DFT results

[DFT (PBEsol)] C1 Cd1 Si1 Te1 (No. 156), Al_Si, substituted fraction x = 1/9: unit-cell edge length a = 3.853 angstrom, lattice parameter c = 6.796 angstrom, average distance from the dopant site to its nearest neighbor = 1.898 angstrom, change in cell volume per atom = 0.214 %